DFT results

DFT (r2SCAN) predicts that In4GaAlP6 [Cm] (+3% uniaxial strain along [100]) has a mean electron mass of 0.12 electron masses.
GLLB-SC gives a sheet of Mo2SeS3 (-0.8% biaxial strain in its plane) a mean electron mass of 0.50 electron masses.
DFT (LDA) gives tetragonal CdSnO$_{2}$ [P4/nmm, tetragonal] a mean electron mass of 0.51 electron masses.
mBJ predicts that rhombohedral Mg$_{2}$Zn$_{3}$SeTe$_{4}$ [R3m, rhombohedral] has a mean electron mass of 0.23 electron masses.
DFT (r2SCAN) predicts that orthorhombic CdSn$_{5}$S$_{6}$ [Cmm2, orthorhombic] has a mean electron mass of 0.24 electron masses.
RPBE predicts that monoclinic ordered Ta$_{1.5}$Nb$_{0.5}$O$_{5}$ [Cm, monoclinic] (+1.5% equibiaxial strain in (100)) (remark: doubtful) has a mean electron mass of 0.47 electron masses.
DFT (PBEsol) predicts that TaNbO5 [P21/m] (+3.38% shear strain between [100] and [010]) has a mean electron mass of 0.57 electron masses.
DFT (PBEsol) gives tetragonal Ba$_{2}$ZrTiO$_{6}$ [P4/mmm, tetragonal] (+2% equibiaxial strain in (110), other strain components zero) a mean electron mass of 0.63 electron masses.
DFT (PBE) gives tetragonal SrCaHf$_{2}$O$_{6}$ [I$\bar{4}$2m, tetragonal] a mean electron mass of 0.85 electron masses.
DFT (PBEsol) gives KLaZr2O6 [I-42m] (-2.4% biaxial strain in the (001) plane) a mean electron mass of 1.10 electron masses.
DFT (LDA) predicts that hexagonal NaNbSe$_{2}$ [P6$_{3}$/mmc, hexagonal] (-1.2% equibiaxial strain in (0001)) has a mean electron mass of 0.46 electron masses.
DFT (LDA) gives SnGe2SiO8 [Imm2] (at 4 GPa) a mean electron mass of 0.29 electron masses.
DFT (PBE) gives cubic Al$_{4}$P$_{3}$N [P$\bar{4}$3m, cubic] a mean electron mass of 0.21 electron masses.
PBE+D3(BJ) gives monoclinic ordered WSe$_{1.25}$Te$_{0.75}$ [Pm, monoclinic] (remark: doubtful) a mean electron mass of 0.54 electron masses.
In the lab, unstrained InP (cubic, F-43m) shows an electron mass of 0.08 m_e. DFT (PBE) predicts that InP (indium phosphide) (+1% equibiaxial strain in (001)) has a mean electron mass of 0.03 electron masses.
rSCAN gives monoclinic Bi$_{2}$ScIn$_{3}$N$_{6}$ [C2, monoclinic] a mean electron mass of 0.28 electron masses.
revPBE gives orthorhombic KCO$_{2}$ [Pbam, orthorhombic] (under +1.5% shear between [010] and [001]) a mean electron mass of 1.65 electron masses.
DFT (PBE) gives α-sodium disulfide a mean electron mass of 0.38 electron masses.
DFT (LDA) predicts that orthorhombic ZrO$_{2}$ (zirconia) [Pca2$_{1}$, orthorhombic] (+2% equibiaxial strain in (100), other strain components zero) (remark: doubtful) has a mean electron mass of 1.64 electron masses.
GFN1-xTB (tight binding) gives orthorhombic ordered W$_{0.75}$Mo$_{0.25}$Se$_{2}$ [Imm2, orthorhombic] (-1.5% equibiaxial strain in (010)) (remark: doubtful) a mean electron mass of 0.59 electron masses.
rev-vdW-DF2 gives tetragonal GeZrO$_{3}$ [I4/m, tetragonal] a mean electron mass of 0.46 electron masses.
In the lab, unstrained GaN (wurtzite, P63mc) shows an electron mass of 0.2 m_e (300 K). PW91 predicts that rock-salt GaN [Fm-3m] (+1.6% uniaxial strain along [111], other dimensions held) (remark: doubtful: the gap is so narrow that the bands may be inverted) has a mean electron mass of 0.21 electron masses.
DFT (r2SCAN) gives orthorhombic MgZn$_{2}$O$_{3}$ [Imm2, orthorhombic] a mean electron mass of 0.27 electron masses.
DFT (PBEsol) gives cubic ordered BeTe$_{0.25}$Se$_{0.75}$ [P$\bar{4}$3m, cubic] a mean electron mass of 0.31 electron masses.
DFT (r2SCAN) predicts that CsCu2Br3 [Cmcm] (+1% uniaxial strain along [010]) has a mean electron mass of 0.36 electron masses.
Experiment gives unstrained Te (P3121) an electron mass of 0.08 m_e (density-of-states). DFT (r2SCAN) gives t-tellurium (+1% equibiaxial strain in (0001), other strain components zero) a mean electron mass of 0.11 electron masses.
DFT (LDA) gives spinel Y$_{2}$CdS$_{4}$ (+0.5% equibiaxial strain in (001)) (remark: doubtful: the differences between the cells may be largely numerical noise or rounding) a mean electron mass of 0.20 electron masses.
DFT (PBE) gives orthorhombic Hf$_{3}$GeO$_{8}$ [Pmm2, orthorhombic] (at the lattice parameters of Hf$_{3}$SnO$_{8}$) a mean electron mass of 0.45 electron masses.
WC gives cubic Ba$_{2}$SrSO$_{6}$ [Fm$\bar{3}$m, cubic] a mean electron mass of 0.50 electron masses.
DFT (PBEsol) predicts that Cu3In2GaO6 [P-3m1] has a mean electron mass of 0.47 electron masses.
DFT (r2SCAN) gives tetragonal HfTiZr$_{2}$O$_{8}$ [I$\bar{4}$2m, tetragonal] (-0.75% [001] uniaxial strain) a mean electron mass of 2.92 electron masses.
LAK predicts that cubic BaSrTiSnO$_{6}$ [F$\bar{4}$3m, cubic] (remark: doubtful) has a mean electron mass of 3.40 electron masses.